CaGeWO$_6$ [P-31c] | r2SCAN | mean Bader basin volume (Ca): 12.4 Å³ | mean Bader basin volume (Ge): 6.0 Å³ | mean Bader basin volume (W): 8.6 Å³ | mean Bader basin volume (O): 14.0 Å³
Ir$_2$InGa$_2$ [P4/mbm] | r2SCAN | mean Bader basin volume (Ir): 19.9 Å³ | mean Bader basin volume (In): 16.9 Å³ | mean Bader basin volume (Ga): 11.4 Å³
MgPt7Ge2Bi2 [I4/mmm] | r2SCAN | mean Bader basin volume (Mg): 5.0 Å³ | mean Bader basin volume (Pt): 21.4 Å³ | mean Bader basin volume (Ge): 16.5 Å³ | mean Bader basin volume (Bi): 24.0 Å³
CuCr$_3$O$_8$ [C2/m] | r2SCAN+U | mean Bader basin volume (Cu): 10.3 Å³ | mean Bader basin volume (Cr): 7.4 Å³ | mean Bader basin volume (O): 13.8 Å³
CaAg$_6$Al$_4$ [P-6m2] | r2SCAN | mean Bader basin volume (Ca): 15.1 Å³ | mean Bader basin volume (Ag): 23.3 Å³ | mean Bader basin volume (Al): 12.4 Å³
Ca5Mg4In4 [I4/m] | r2SCAN | mean Bader basin volume (Ca): 18.5 Å³ | mean Bader basin volume (Mg): 12.4 Å³ | mean Bader basin volume (In): 57.9 Å³
Sr2PdSn2 [C2/m] | r2SCAN | mean Bader basin volume (Sr): 21.1 Å³ | mean Bader basin volume (Pd): 28.2 Å³ | mean Bader basin volume (Sn): 37.2 Å³
Sr$_2$Ir$_2$AlSi [P4mm] | r2SCAN | mean Bader basin volume (Sr): 23.1 Å³ | mean Bader basin volume (Ir): 25.8 Å³ | mean Bader basin volume (Al): 22.0 Å³ | mean Bader basin volume (Si): 22.6 Å³
Sr$_2$PtCu$_2$ [Immm] | r2SCAN | mean Bader basin volume (Sr): 19.8 Å³ | mean Bader basin volume (Pt): 31.6 Å³ | mean Bader basin volume (Cu): 20.4 Å³
KInPuCl$_5$ [P-1] | r2SCAN+U | mean Bader basin volume (K): 21.9 Å³ | mean Bader basin volume (In): 36.0 Å³ | mean Bader basin volume (Pu): 20.6 Å³ | mean Bader basin volume (Cl): 35.5 Å³
V$_{12}$ZnGa$_3$ [Pmmm] | r2SCAN | mean Bader basin volume (V): 12.3 Å³ | mean Bader basin volume (Zn): 16.1 Å³ | mean Bader basin volume (Ga): 17.1 Å³
La$_2$ScRh$_4$Sb$_3$ [P-4m2] | r2SCAN | mean Bader basin volume (La): 22.6 Å³ | mean Bader basin volume (Sc): 11.8 Å³ | mean Bader basin volume (Rh): 22.4 Å³ | mean Bader basin volume (Sb): 23.2 Å³
Y$_3$Pt$_2$Ge$_4$ [C2/m] | r2SCAN | mean Bader basin volume (Y): 15.6 Å³ | mean Bader basin volume (Pt): 26.9 Å³ | mean Bader basin volume (Ge): 21.5 Å³
Ag$_2$ZnAl$_2$ [C2/c] | r2SCAN | mean Bader basin volume (Ag): 19.7 Å³ | mean Bader basin volume (Zn): 15.2 Å³ | mean Bader basin volume (Al): 12.7 Å³
Li$_6$Ni$_5$O$_{10}$ [P-1] | r2SCAN+U | mean Bader basin volume (Li): 2.9 Å³ | mean Bader basin volume (Ni): 7.9 Å³ | mean Bader basin volume (O): 12.9 Å³
Mg11In13 [Cmmm] | r2SCAN | mean Bader basin volume (Mg): 8.3 Å³ | mean Bader basin volume (In): 35.5 Å³
Y$_6$Fe$_2$In [Immm] | r2SCAN | mean Bader basin volume (Y): 22.2 Å³ | mean Bader basin volume (Fe): 29.5 Å³ | mean Bader basin volume (In): 45.9 Å³
La$_4$SeBr$_5$ [C2/m] | r2SCAN+rVV10 | mean Bader basin volume (La): 24.8 Å³ | mean Bader basin volume (Se): 30.7 Å³ | mean Bader basin volume (Br): 38.2 Å³
Cu$_2$MnSnSe$_2$S$_2$ [C2] | r2SCAN | mean Bader basin volume (Cu): 14.6 Å³ | mean Bader basin volume (Mn): 14.7 Å³ | mean Bader basin volume (Sn): 20.2 Å³ | mean Bader basin volume (Se): 29.7 Å³ | mean Bader basin volume (S): 25.9 Å³
3R-Ta$_2$CS$_2$ | r2SCAN+rVV10 | mean Bader basin volume (Ta): 11.3 Å³ | mean Bader basin volume (C): 11.9 Å³ | mean Bader basin volume (S): 22.8 Å³
Cs2Ni2RhS4 [Fmmm] | r2SCAN+rVV10 | mean Bader basin volume (Cs): 34.4 Å³ | mean Bader basin volume (Ni): 13.2 Å³ | mean Bader basin volume (Rh): 19.4 Å³ | mean Bader basin volume (S): 25.4 Å³
ScTiO3 [R-3] | r2SCAN+U | mean Bader basin volume (Sc): 8.5 Å³ | mean Bader basin volume (Ti): 8.3 Å³ | mean Bader basin volume (O): 13.1 Å³
MgGaRhO$_4$ [P4$_1$22] | r2SCAN | mean Bader basin volume (Mg): 4.4 Å³ | mean Bader basin volume (Ga): 9.0 Å³ | mean Bader basin volume (Rh): 11.5 Å³ | mean Bader basin volume (O): 12.1 Å³
C$_4$H$_6$O$_6$Zn [P2$_1$/c] | r2SCAN+rVV10 | mean Bader basin volume (Zn): 9.0 Å³ | mean Bader basin volume (H): 3.0 Å³ | mean Bader basin volume (C): 7.2 Å³ | mean Bader basin volume (O): 15.4 Å³
K6OBr2Cl2 [C2/m] | r2SCAN+rVV10 | mean Bader basin volume (K): 21.9 Å³ | mean Bader basin volume (O): 23.6 Å³ | mean Bader basin volume (Br): 47.2 Å³ | mean Bader basin volume (Cl): 38.1 Å³
TlHCl2 [I4/mcm] | r2SCAN+rVV10 | mean Bader basin volume (Tl): 29.5 Å³ | mean Bader basin volume (H): 2.8 Å³ | mean Bader basin volume (Cl): 31.2 Å³
Na6ZnBr6Cl2 [Fm-3m] | r2SCAN+rVV10 | mean Bader basin volume (Na): 9.3 Å³ | mean Bader basin volume (Zn): 11.8 Å³ | mean Bader basin volume (Br): 39.3 Å³ | mean Bader basin volume (Cl): 36.2 Å³
Ca$_2$PtGa [R3m] | r2SCAN+rVV10 | mean Bader basin volume (Ca): 24.0 Å³ | mean Bader basin volume (Pt): 40.5 Å³ | mean Bader basin volume (Ga): 25.4 Å³
RhAuAl$_2$ [Amm2] | r2SCAN | mean Bader basin volume (Rh): 23.8 Å³ | mean Bader basin volume (Au): 24.8 Å³ | mean Bader basin volume (Al): 6.3 Å³
Ba$_2$ZnHfTe$_5$ [Cmc2$_1$] | r2SCAN+rVV10 | mean Bader basin volume (Ba): 28.1 Å³ | mean Bader basin volume (Zn): 16.9 Å³ | mean Bader basin volume (Hf): 15.6 Å³ | mean Bader basin volume (Te): 43.1 Å³
ZnRhSnS$_4$ [Imma] | r2SCAN | mean Bader basin volume (Zn): 14.6 Å³ | mean Bader basin volume (Rh): 14.6 Å³ | mean Bader basin volume (Sn): 15.0 Å³ | mean Bader basin volume (S): 23.2 Å³
Fe5Pd6Au [Immm] | r2SCAN | mean Bader basin volume (Fe): 11.0 Å³ | mean Bader basin volume (Pd): 16.1 Å³ | mean Bader basin volume (Au): 18.1 Å³